Simulation summary

Task: estimate the vdW-DF-cx result for MoSeTe (R3m, #160) (+3% (0001) biaxial strain).
Answer: strain energy 21.18 meV/atom and mean in-plane stress σ_∥ (positive = tensile) 4.948 GPa

Q: What does HSE06 give for VIr3 (Pm-3m, #221) (pressurized to 3 GPa)?
A: The computed band gap is 0.0 eV.